crystal, symmetry, method, result
Be2SiON2, "I-4m2, No. 119", r²SCAN, density 3.18 g/cm³; energy above competing phases 31 meV/atom; cohesive energy 6.01 eV/atom
ZrWOs, "Imma, No. 74", r²SCAN, density 14.63 g/cm³; energy above competing phases 91 meV/atom; cohesive energy 7.58 eV/atom; states at Fermi level 0.55 per eV per atom
Ti2RhCu2Ge2Si2, Cmce, r²SCAN, density 6.80 g/cm³; energy above competing phases 233 meV/atom; cohesive energy 4.72 eV/atom; states at Fermi level 0.50 per eV per atom
NiAlAsSe, Pmmn, r2SCAN+rVV10, density 4.75 g/cm³; energy above competing phases 243 meV/atom; cohesive energy 4.02 eV/atom; states at Fermi level 0.41 per eV per atom
Fe2TeI3, "Cm, No. 8", r2SCAN+U+rVV10, density 5.13 g/cm³; energy above competing phases 139 meV/atom
ScSbN, "I4/mmm, No. 139", r2SCAN+rVV10, density 5.35 g/cm³; energy above competing phases 282 meV/atom; cohesive energy 5.16 eV/atom; states at Fermi level 0.19 per eV per atom
V3(PO4)2 (vanadium(II) phosphate), "C2/m, No. 12", r2SCAN+U, density 4.25 g/cm³; energy above competing phases 20 meV/atom
Ti3PtP2, "Imm2, No. 44", r2SCAN+rVV10, density 7.70 g/cm³; energy above competing phases 148 meV/atom; cohesive energy 5.75 eV/atom; states at Fermi level 0.64 per eV per atom
Ag3InGeO5, "P-1, No. 2", r²SCAN, density 6.94 g/cm³; energy above competing phases 16 meV/atom; cohesive energy 3.99 eV/atom
Ba2AgAu6, "C2, No. 5", r²SCAN, density 11.75 g/cm³; energy above competing phases 16 meV/atom; cohesive energy 3.62 eV/atom; states at Fermi level 0.30 per eV per atom
Au2TaF3, R-3m, r²SCAN, density 8.48 g/cm³; energy above competing phases 377 meV/atom; cohesive energy 4.63 eV/atom; states at Fermi level 0.21 per eV per atom
NiW2O6, P42/mnm, r2SCAN+U, density 8.96 g/cm³; energy above competing phases 57 meV/atom
In3O5, P21/c, r²SCAN, density 6.40 g/cm³; energy above competing phases 97 meV/atom; cohesive energy 4.32 eV/atom
SiAs2Se7, "P1, No. 1", r2SCAN+rVV10, density 4.18 g/cm³; energy above competing phases 35 meV/atom; cohesive energy 3.17 eV/atom
FeBe4Ge, "F-43m, No. 216", r²SCAN, density 5.23 g/cm³; energy above competing phases 138 meV/atom; cohesive energy 3.94 eV/atom; states at Fermi level 0.04 per eV per atom
Co2IrAl4, "I4/mmm, No. 139", r²SCAN, density 7.26 g/cm³; cohesive energy 4.98 eV/atom; states at Fermi level 0.271 per eV per atom